Simulation summary

When MoO2Cl2 adsorbed on a full inhibitor layer of 3-hexyne (bound by hexyne → C6H9* + ½ H2; 3.2 per nm²), less one molecule per cell, on Ru(0001) (clean surface) (A = 1.57 nm² per cell) is calculated with transition-state theory on r2SCAN+rVV10 (remark: not checked against measurements; with estimated vibrations), the log10 of the molecular desorption rate constant in s⁻¹ at 250 °C is 12.3.
When aniline adsorbed on Si0.5Ge0.5(100)-2×1 surface with one hydrogen atom bonded to each end of every dimer (A = 1.22 nm² per cell) is calculated with transition-state theory on ωB97M-V//r2SCAN+rVV10 (remark: not checked against measurements; one random arrangement of the alloy), the log10 of the molecular desorption rate constant in s⁻¹ at 150 °C is 11.7, the log10 of the molecular desorption rate constant in s⁻¹ at 250 °C is 12.5 and the log10 of the molecular desorption rate constant in s⁻¹ at 350 °C is 13.1.
We ran transition-state theory on HSE06-D3(BJ)//r2SCAN+rVV10 on MoO2Cl2 adsorbed on a full inhibitor layer of acetic acid (bound by AcOH + OH* → C2H3O2* + H2O; 0.7 per nm²) on SiOCH, modeled as methylated amorphous SiO2 with 2.8 Si-CH3 and 1.4 OH per nm² (A = 1.45 nm² per cell) (remark: not checked against measurements; one patch of a glass that a learned potential made; the slab may have a lower form; with estimated vibrations) and found that its log10 of the molecular desorption rate constant in s⁻¹ at 250 °C is 11.5 and its log10 of the molecular desorption rate constant in s⁻¹ at 400 °C is 12.7.
We ran transition-state theory on HSE06-D3(BJ)//r2SCAN+rVV10 on tetrakis(dimethylamido)hafnium adsorbed on a full inhibitor layer of (dimethylamino)trimethylsilane (bound by SiMe3(NMe2) + H* → SiC3H9* + C2H7N; 3.0 per nm²) on hydroxylated ZrO2(-111) in the monoclinic phase, with 4.5 bridging OH/nm² (A = 1.33 nm² per cell) (remark: not checked against measurements; with estimated vibrations) and found that its log10 of the molecular desorption rate constant in s⁻¹ at 150 °C is 11.1 and its log10 of the molecular desorption rate constant in s⁻¹ at 250 °C is 12.6.